First-principles data

Task: estimate the r²SCAN result for Li2ZnGeTe4 in I-4, tetragonal (remark: doubtful).
Answer: electron effective mass 0.61 mₑ

Task: estimate the GGA-PBEsol result for ScAgO2 in P6_3/mmc, hexagonal (+1% biaxial strain in (0001), no Poisson relaxation).
Answer: electron effective mass 0.59 mₑ